Sc$_4$TeSe$_5$ in C2, no. 5 (uniaxial ε_[100] = +3.6%, ε$_⊥$ = 0) was studied in DFT-PBEsol, where its hole mass (harmonic mean over directions) equals 0.314 m_e, its energy relative to the unstrained cell equals 9.025 meV/atom and its uniaxial stress, positive in tension equals 3.299 GPa. Within DFT-PBEsol, CdHg$_3$S$_3$Se in Amm2, no. 38 is found to have a formation energy of -0.3 eV per atom. Within MACE-MPA-0 (machine-learned potential), LaFe7O12 in Im-3 (remark: without LO-TO splitting) is found to have a highest zone-center phonon of 495 cm⁻¹. YCuCoGe2 in I-4m2 was studied in MGGAC, where its calculated band gap equals 0.0 eV.